Simulation summary

With HSE06, we obtain for a neutral O interstitial in Zr4CO (space group Pnc2) (24-atom cell) a DOS within ~0.4 eV of EF of 0.459 states/eV per atom.
Calculations on a phosphorus atom occupying a carbon lattice site in rock-salt thorium monocarbide (space group Fm3̄m, No. 225) (sublattice concentration 1/16) with r2SCAN yield a DOS within ~0.4 eV of EF of 0.397 states/eV per atom.
Calculations on Te substituting for Ni in LaNiO3 (space group R-3c) (7.14% Te) with HSE12 yield a DOS within ~0.4 eV of EF of 0.058 states/eV per atom, a spin polarization P close to the Fermi level of 100 %, a net μ_spin per cell of 16 μB and a highest spin magnetic moment among all atomic sites of 1.652 μB.
With PBEsol, we obtain for a neutral lead vacancy in Pb₂FeNbO₆ (space group Amm2, No. 38) (periodic cell with 30 atoms) (remark: not the ground state) a DOS within ~0.4 eV of EF of 0.201 states/eV per atom, a spin polarization P close to the Fermi level of -30.88 % and a highest spin magnetic moment among all atomic sites of 3.227 μB.
With HSE06, we obtain for Ta₈VN₉ (space group Cc, No. 9) (middle pair) a DOS within ~0.4 eV of EF of 0.031 states/eV per atom.
With r²SCAN-L, we obtain for a tantalum atom occupying a tungsten lattice site in WZn₆ (space group Fm3̄m, No. 225) (sublattice concentration 1/4) a DOS within ~0.4 eV of EF of 0.541 states/eV per atom.
With optPBE-vdW, we obtain for La₂Ir₂Pt₂P₃ (space group I4̄m2, No. 119) a DOS within ~0.4 eV of EF of 0.389 states/eV per atom.
Calculations on Ni3Sn (space group I4/mmm) with r²SCAN+SOC yield a DOS within ~0.4 eV of EF of 0.892 states/eV per atom.